Simulation summary

Within HSE06 hybrid DFT, Ga on N's site in wurtzite GaN (space group P63mc) (charge +2, spin 1, about C3v symmetry, nucleus: Ga with 3 N at 1.90 to 1.92 Å and 1 Ga at 2.37 Å, 2.37 Å from the atom with the most spin, mean of 3 alike) is found to have a CQ(⁶⁹Ga) of 42.4 MHz, a ηQ of 0.20, a N↑ − N↓ in the atom's Voronoi cell of 0.174 electrons, a net s-electron spin within the atom's projector augmented-wave sphere of 0.014 electrons, a spin-up minus spin-down p occupation in the atom's PAW sphere of 0.090 electrons and a Nd↑ − Nd↓ in the atom's PAW sphere of 0.022 electrons. Within HSE06 hybrid DFT, the vacancy–Al complex (VGa–AlGa) in monoclinic gallium sesquioxide (charge -1, spin 1, on the Ga site with 4 O at a mean 1.84 Å and the Ga site with 4 O at a mean 1.84 Å, about C2h symmetry, nucleus: Ga with 4 O at 1.82 to 1.86 Å, 4.28 Å from the atom with the most spin, mean of 2 alike) is found to have a CQ(⁶⁹Ga) of 15.8 MHz, a ηQ of 0.77 and a N↑ − N↓ in the atom's Voronoi cell of 0.000 electrons. Within r2SCAN on HSE06 geometries, the vacancy–N complex (VZn–NO) in InGaZnO4 (indium gallium zinc oxide) (space group P2/m) (Ga and Zn ordered in rows, charge -2, spin 1/2, on the O site with 2 Ga and 2 Zn at a mean 2.03 Å, about Cs symmetry, nucleus: Ga with 4 O at 1.89 to 2.05 Å and 1 N at 1.90 Å, 1.9 Å from the atom with the most spin, mean of 2 alike) is found to have a CQ(⁶⁹Ga) of -20.4 MHz and a N↑ − N↓ in the atom's Voronoi cell of -0.008 electrons.